First-principles data

Calculations on the HF/α-Al2O3(0001) adsorption system, fluorinated surface with 15.3 bridging fluorine atoms/nm² (undissociated, 0.73 molecules/nm²) with r2SCAN+rVV10 yield a substrate deformation energy E_def,sub of 0.01 eV, an adsorbate contribution to the deformation energy of 0.01 eV, an interaction energy between the deformed adsorbate and the deformed surface of -0.18 eV, an adsorption energy contribution from nonlocal vdW correlation of -0.06 eV, a zero-point vibrational energy difference upon adsorption of 0.04 eV and a highest harmonic wavenumber of the adsorbate of 4012 cm-1.

Calculations on the gas-phase bond fission of GeBr3I yielding GeBr3 + I with ωB97M-V//ωB97X-D3(BJ) (remark: not checked against measurements) yield a bond strength (BDE, 0 K) of 2.31 eV.

Calculations on arsenic replacing indium (AsIn) in IGZO (R3m) (ordered approximant, net defect charge +2 e, 1×10²⁶ defects/m³, e-ph scattering omitted) with PBEsol (partly with r2SCAN force constants) + T-matrix and Boltzmann transport (remark: the same calculation in r2SCAN missed its lab check on dopants that give free carriers; the real, disordered material conducts heat much less well) yield a mean rate of pure mass-difference scattering of phonons by defects at 0.5 THz of 0.0020 ns⁻¹, a mean rate of pure mass-difference scattering of phonons by defects at 1 THz of 0.031 ns⁻¹, a mean rate of pure mass-difference scattering of phonons by defects at 1.5 THz of 0.17 ns⁻¹, a mean rate of pure mass-difference scattering of phonons by defects at 2 THz of 0.44 ns⁻¹, a mean rate of pure mass-difference scattering of phonons by defects at 3 THz of 8.7 ns⁻¹ and a mean rate of pure mass-difference scattering of phonons by defects at 4 THz of 11 ns⁻¹.

With rev-vdW-DF2, we obtain for AlFI2 adsorbed on the Al-terminated Al3Ta(110) surface (remark: this method missed its lab check) a ΔE_ads (negative for stable adsorption) of -2.65 eV and a reaction energy to form it from solid aluminum and gaseous HF, HI and H2 of -5.69 eV.

With BEEF-vdW on rescaled rev-vdW-DF2 geometries, we obtain for one Zn atom in Cu(111) (substitutional site, top surface layer) (remark: the same calculation in rev-vdW-DF2 missed its lab check on pure metals) a reaction energy ΔE for host + Zn(s) → Zn-substituted host + Cu(s) of -0.42 eV and a segregation energy relative to the equivalent site 4.1 Å below the surface (negative if this site is favored) of -0.21 eV.

With DD-PBE0, we obtain for the N_O defect in a-In-Ga-Zn-O with a cation ratio of In:Ga:Zn = 4:2:3 (nearest neighbors of the original O atom: Ga (1.82 Å), Zn (1.97 Å), Zn (2.02 Å), In (2.26 Å)) (remark: a learned potential made the glass; not checked against measurements, and a related check on crystals missed; one site in one model) an O-vacancy filling reaction energy vs. ½N2 (q_empty = 0, q_filled = -1, EF at CBM, favorable below zero) of 0.10 eV and an O-vacancy filling reaction energy vs. ½N2 (q_empty = +2, q_filled = -1, EF at CBM, favorable below zero) of -0.13 eV.

Calculations on an isolated pair of neutral Sc and Cs atoms (lowest electronic state found, classical scattering by the repulsive part of the potential, by centre-of-mass energy) with scalar-relativistic LDA (remark: not checked against measurements) yield a momentum-transport cross section for collisions at 100 eV of 4.98 Å², a momentum-transport cross section for collisions at 300 eV of 2.96 Å², a momentum-transport cross section for collisions at 1000 eV of 1.48 Å² and a momentum-transport cross section for collisions at 3000 eV of 0.749 Å².

With DFT-HSE06, we obtain for platinum replacing gallium (PtGa) in wurtzite gallium(III) nitride (spin-polarized, total moment 1 μB at charge state +2 and 2 μB at charge state +1) a generalised configuration coordinate offset ΔQ between the +2 and +1 charge states of 1.78 amu^½ Å and a maximum atomic displacement between charge states +2 and +1 of 0.13 Å.

Calculations on gold replacing carbon (AuC) in 4H-carborundum (4H polytype, C(h) site, q = +3, no phonon-carrier scattering, defect concentration 1×10²⁰ cm⁻³) with PBEsol (partly with r2SCAN force constants) + T-matrix and Boltzmann transport (remark: the same calculation in r2SCAN missed its lab check on dopants that give free carriers; the defect's scattering is probably a little low; from a small supercell, whose images affect the defect strongly) yield an average inverse relaxation time for phonon-defect scattering at 2 THz of 570 ns⁻¹, an average inverse relaxation time for phonon-defect scattering at 3 THz of 33 ns⁻¹, an average inverse relaxation time for phonon-defect scattering at 4 THz of 21 ns⁻¹, an average inverse relaxation time for phonon-defect scattering at 6 THz of 41 ns⁻¹, an average inverse relaxation time for phonon-defect scattering at 8 THz of 120 ns⁻¹ and an average inverse relaxation time for phonon-defect scattering at 12 THz of 130 ns⁻¹.

With unimolecular rate theory on PBE0-D3(BJ), we obtain for gaseous WI3 (10 Pa in N2 carrier gas at 100 Pa) (remark: the same calculation in ωB97M-V missed its lab check on main-group rates) a log k upper limit (base 10, k in s⁻¹) for total one-step unimolecular decomposition at 100 °C of -26.8, a log k upper limit (base 10, k in s⁻¹) for total one-step unimolecular decomposition at 200 °C of -18.6, a log k upper limit (base 10, k in s⁻¹) for total one-step unimolecular decomposition at 300 °C of -13.3 and a log k upper limit (base 10, k in s⁻¹) for total one-step unimolecular decomposition at 400 °C of -9.7.

Calculations on the reaction Hf(hfac)3* + F* + Hhfac(g) → Hf(hfac)4* + HF(g) at a top Hf atom (originally bonded to 5 F and 1 O) on amorphous HfO2 with 6.7 F per nm² (1.19 nm² cell) with r2SCAN+rVV10 (remark: not checked against measurements; a state may be metastable; crowded by its periodic images; one patch of a glass that a learned potential made; the surface is metastable, as it has a lower form) yield a ΔE of ligand uptake of 1.07 eV.

With PBEsol ΔSCF on r2SCAN+rVV10 geometries, we obtain for a C atom (in C5H13O2Si; bonded to 2 H and 2 C) of the adsorbed product of the step N-H* + Si(nPr)(OMe)3 → N-Si(nPr)(OMe)2* + MeOH on NH2/NH-terminated β-Si3N4(0001) with 6.0 NH2 nm⁻² and 6.0 NH nm⁻² (adsorbed at a surface density of 0.67 × 10¹⁴ per cm²) (remark: not checked against measurements; the product may have lower forms) a core-level C 1s binding-energy shift (relative to C bonded to 2 H and 2 C in gaseous Si(nPr)(OMe)3) of -1.37 eV.

With ωB97M-V//ωB97X-D3(BJ), we obtain for the gas-phase dissociative electron attachment e⁻ + MgBr(NH2) → MgBr⁻ + NH2 (remark: not checked against measurements) a thermochemical threshold at 0 K of 1.89 eV.

Calculations on Si impurity at the hcp Ru (11-22)[1-100] symmetric tilt GB (Ru-site substitution, solute areal density 1.06 nm⁻²) with r2SCAN + Landauer transport (remark: this method missed its lab check on pure metals' clean boundaries; may not be converged) yield a change in specific resistance relative to the clean grain boundary of 0.089 fΩ m², a resistance–area product (RA) of 0.481 fΩ m², an average reflection probability R of 44.7 % and a ballistic Landauer conductance per unit area of 0.9295 ×10¹⁵ S/m².

With DFT-r2SCAN, we obtain for Al on Sc's site in cubic Sc2O3 (Ia-3) (on the 8a site with 6 O neighbours at a mean 2.12 Å) a Q_Bader(Al), q = 0 of 2.59 e.

With scalar-relativistic r2SCAN, we obtain for an isolated pair of neutral Li and Ag atoms (lowest electronic state found) a ΔE from the lowest to the next-lowest electronic configuration found at R = 0.1 Å of 0.49 eV, a ΔE from the lowest to the next-lowest electronic configuration found at R = 0.125 Å of 0.58 eV, a ΔE from the lowest to the next-lowest electronic configuration found at R = 0.15 Å of 0.57 eV, a ΔE from the lowest to the next-lowest electronic configuration found at R = 0.2 Å of 0.47 eV, a ΔE from the lowest to the next-lowest electronic configuration found at R = 0.25 Å of 0.03 eV and a ΔE from the lowest to the next-lowest electronic configuration found at R = 0.3 Å of 0.53 eV.

With ωB97M-V/SMD//B3LYP-D4, we obtain for the aqueous-phase reaction of HF with the borosilicate glass cluster model Si(OH)3-OB(OH)3⁻ that breaks the Si–O bond (extra explicit waters: 3, etchant: 1 M, mechanism: associative) (remark: this method missed its lab check) a ΔG(separated reactants → reactant complex) at 25 °C of -2.4 kJ mol⁻¹, a Gibbs energy of activation for TS1 measured from the separated reactants (Si-F formation and H transfer, 25 °C) of 57.5 kJ mol⁻¹, a ΔG(INT) vs. separated reactants (adduct, 25 °C) of 6.7 kJ mol⁻¹, a G(TS2) − G(separated reactants) for the Si–O bond-breaking step at 25 °C of 14.2 kJ mol⁻¹ and a relative free energy of the product complex (PC) at 25 °C, with the sum of the isolated reactants set to zero of -9.8 kJ mol⁻¹.

Calculations on rutile TiO2 with 1 Ge for Ti in 8 formula units ((101) film clamped to the lattice of MoO2, space group P1, the ideal rutile cell's axes) with r2SCAN+rVV10 (remark: not checked against measurements; the cell is polar, so this may be a frozen ferroelectric's response; undoped rutile TiO2 comes out much too soft; includes local shifts around the defects) yield a polarization estimated from nominal ionic charges of 2.9 μC/cm².

With PBE0-D3(BJ)//ωB97X-D3(BJ) (ωB97X-V for some structures), we obtain for the Mo(N(CH3)2)3(SiH3) + HN(CH3)2 product channel of the gas-phase Mo(N(CH3)2)4 + SiH4 reaction (remark: not checked against measurements) an activation enthalpy at 298 K relative to the separated reactants on the singlet surface of 99.3 kJ mol⁻¹.

Calculations on Be-doped polar orthorhombic ZrO2 (Pca2₁) with Be on 3.12% of cation sites and charge-compensating vacancies on 1.56% of O sites ((111)-oriented film at 0% biaxial strain, single Zr31BeO63 special quasirandom structure) with DFT (LDA) (remark: not checked against measurements) yield a cell parameter a of 5.213 Å, a lattice parameter b of 5.032 Å and a c-axis lattice constant of 5.013 Å.

With r2SCAN+rVV10//rev-vdW-DF2, we obtain for H adatom layer on CoSi2(110) terminated by both Co and Si atoms (surface cell area 1.21 nm²) (remark: not checked against measurements) an average formation energy per adsorbed species at 17.3 per square nanometre, relative to H2 in the gas phase of -0.35 eV and an average formation energy per adsorbed species at 19.8 per square nanometre, relative to H2 in the gas phase of -0.26 eV.

With HSE06 on r2SCAN+rVV10 geometries, we obtain for ZrO2 + 3.12 at.% Te (cation basis), orthorhombic Pbca, antipolar (unstressed, disorder represented by a single Zr31TeO64 quasirandom cell) (remark: not checked against measurements) a calculated E_gap (counting any defect levels) of 4.25 eV.

Calculations on an O atom (bonded to 3 In and 1 Ga; 2.86 Å from the defect) at an O vacancy (charge 0; the missing O was bonded to 1 In, 1 Ga and 1 Zn; nearest metals Ga at 1.5 Å, In at 1.9 Å, Zn at 2.5 Å, Ga at 3.4 Å and Zn at 3.5 Å) in amorphous InGaZnO_x (In/Ga/Zn molar ratio 2/1/1) with LAK on r2SCAN geometries (remark: such values missed their lab check; a learned potential made the glass) yield a nuclear quadrupole coupling constant C_Q of ¹⁷O of 1.98 MHz.

With ωB97M-V/SMD//B3LYP-D4 with no outer waters, we obtain for [Pt(C2O4)(H2O)2](aq) (square planar, singlet, ligand bound by 2 carboxyl O; ligand, in any protonation state: oxalate) an ε_HOMO of -9.653 eV, a LUMO level (possibly a diffuse orbital) of 0.490 eV, a continuum solvation energy of -238.4 kJ mol⁻¹ and a net dipole moment of 24.89 D.

Calculations on the reaction [C6H13S]* + Hf(NMe2)4 → NMe2* + [C6H13S]Hf(NMe2)3 (Hf(NMe2)4 = tetrakis(dimethylamido)hafnium) at a full inhibitor layer of hexanethiol (bound by HexSH → C6H13S* + ½ H2; 6.1 per nm²), less one molecule per cell, on bare W(110) (1.48 nm² cell, gas at 10 Pa) with transition-state theory on r2SCAN+rVV10 (remark: not checked against measurements; from a constrained structure, not a true saddle; the final products' energy is unknown; the reference layer relaxed to a lower form; with estimated vibrations) yield a log10 of the net turnover frequency in s⁻¹ at 150 °C, neglecting competing reactions of -73.2, a log10 of the net turnover frequency in s⁻¹ at 250 °C, neglecting competing reactions of -60.5 and a log10 of the net turnover frequency in s⁻¹ at 350 °C, neglecting competing reactions of -51.8.

With PBEsol on r2SCAN geometries, we obtain for slip by 1/2[1-10] on (111) in TaC (Fm-3m) (remark: not checked against measurements) an unstable stacking energy, atoms relaxed only perpendicular to the fault plane of 2823 mJ/m².

Calculations on the gas-phase reaction Co(MeCp)2 → Co(MeCp) + MeCp with PBE0-D3(BJ) (remark: not checked against measurements; a ground state's spin is unsure) yield a bond dissociation energy at 298 K (as an enthalpy) of 346.2 kJ mol⁻¹ and a reaction entropy at a temperature of 298 K and a pressure of 1 bar of 211 J/(mol K).

With ωB97M-V/SMD//B3LYP-D4, we obtain for the aqueous cleavage of the Si-Si bond of Si(SiH3)F2-SiH3 (a cluster model of silicon) by water (helped by HF) (3 further explicit waters, etchant at 1 mol/L, associative path) (remark: this method missed its lab check) a ΔG‡(25 °C, largest rise from reactants or any earlier minimum) of 95.5 kJ mol⁻¹, a log10 of the Eyring rate constant per bond (s⁻¹) at 25 °C and 1 M etchant of -3.9 and a log k2 (Eyring, per bond, k2 in M⁻¹ s⁻¹, 25 °C, infinite dilution) of -3.9.

With r2SCAN+rVV10, we obtain for the reaction Al-O + NH3 → Al-NH2 + H-O of one molecule with one Al-O bond in non-crystalline HfAl2O5 (for cleavage of one 1.8 Å bond selected for a low transition-state energy, where the attacked Al has 4 O neighbors and the departing O has 3 Al neighbors, with angles of 120° and 131° to the bond at that O) (remark: barely checked against measurements; a learned potential made the glass; other bonds change too; probably about 0.2 eV too low, to judge by coupled cluster on molecules; the search is unsure in glasses with a metal; includes a lasting rearrangement of the glass) a transition state energy ETS (referenced to the free gas and pristine glass) of 0.57 eV.

With ωB97M-V//ωB97X-D3(BJ), we obtain for gaseous SiF2(O2CH) (name: difluoro(formato)silicon) (remark: not checked against measurements) an IE_ad of 7.15 eV.

Calculations on the reaction MoO2Cl2(g) + 3/2 HCHO(g) → Mo(s) + 3/2 CO2(g) + 2 HCl(g) + 1/2 H2O(g) with ωB97M-V with measured sublimation enthalpies (remark: this method missed its lab check) yield a reaction enthalpy at 298 K of -1.79 eV.

Calculations on gaseous GaH2(NH2) with PBE0-D3(BJ) yield a r(Ga-H) between the central atom and the ligand of 1.545 Å, a r(Ga-N) between the central atom and the ligand of 1.804 Å, a partial charge on the central Ga from IAO population analysis of 0.64 e and a Bader charge of the central Ga atom of 1.32 e.